{"compound": "C15 NbBe2", "method": "DFT (r2SCAN)", "ε2 at 3 eV excluding the intraband (Drude) term": 16, "ε2 at 5 eV excluding the intraband (Drude) term": 8.7}
{"compound": "NpV2PoO8", "space_group": "Imm2", "method": "DFT (r2SCAN)", "calculated min. direct gap [eV]": 0.12, "calculated electronic band gap Eg with SOC included [eV]": 0.00}
{"compound": "MnRhGe", "space_group": "#194", "method": "DFT (r2SCAN)", "Mn 3d electron count per atom (filled states)": 5.6, "centroid of the occupied Mn 3d PDOS (EF = 0) [eV]": -3.23, "Rh 4d electron count per atom (filled states)": 8.5, "centroid of the occupied Rh 4d PDOS (EF = 0) [eV]": -3.06, "Ge 4s electron count per atom (filled states)": 1.4, "centroid of the occupied Ge 4s PDOS (EF = 0) [eV]": -9.89}
{"compound": "Ba7Pt2Au2In", "space_group": "#139", "method": "DFT (r2SCAN)", "formation enthalpy [eV/atom]": -0.63}